Calculations on a P_Zr center in HfZrO4 (P21, no. 4) (an ordered alloy) with r2SCAN with HSE06 band edges (remark: this method missed its lab check) yield a maximum stable charge state, q_max of 1 e and a minimum stable charge state of -1 e.
With DD-PBE0, we obtain for interstitial F in amorphous InGaZnO4 of low density (5.53 g/cm³) (at a site where it rests at charge -1 as a fluoride ion, with F bonded to In at 2.20 Å, In at 2.20 Å, Zn at 2.30 Å, Fermi level at the conduction band minimum, against ½F2) (remark: a learned potential made the glass; not checked against measurements; one site in one model) an energy required to form the defect in charge state -1 of -3.76 eV.
Calculations on an inhibitor layer of CF3COOH (bound by CF3COOH + OH* → C2O2F3* + H2O) on a-Al2O3 with a surface OH coverage of 7.2 per nm² (1.11 nm² cell) with rev-vdW-DF2//r2SCAN+rVV10 (remark: r2SCAN+rVV10 missed its lab check on layers' densities and losses; one patch of a glass that a learned potential made; the slab has a lower form) yield a mean reaction energy of the molecules added between 0 and 0.9 per nm² of -0.84 eV, a mean reaction energy of the molecules added between 0.9 and 1.8 per nm² of -0.84 eV, a mean reaction energy of the molecules added between 1.8 and 2.7 per nm² of -0.31 eV, a mean reaction energy of the molecules added between 2.7 and 3.6 per nm² of -0.17 eV and a mean reaction energy of the molecules added between 3.6 and 4.5 per nm² of 0.30 eV.
Calculations on the reaction O-H* + MoO2Cl2 → O-MoO2Cl* + HCl at a full inhibitor layer of trimethoxy(propyl)silane (bound by Si(nPr)(OMe)3 + H* → SiC5H13O2* + CH4O; 2.8 per nm²) on a-SiO2 with a surface OH coverage of 4.1 per nm² (1.45 nm² cell, gas at 10 Pa) with transition-state theory on ωB97M-V//r2SCAN+rVV10 (remark: not checked against measurements; one patch of a glass that a learned potential made; the slab has a lower form; with estimated vibrations) yield an Arrhenius activation energy of the surface reaction starting from the adsorbed state at 400 °C of 1.13 eV, a log10(k/s⁻¹) from the adsorbed state at 400 °C of 2.9, a log10 of the reverse rate constant in s⁻¹ at 400 °C of 11.7 and a log10 of the fraction of impinging molecules that react at 400 °C of -11.2.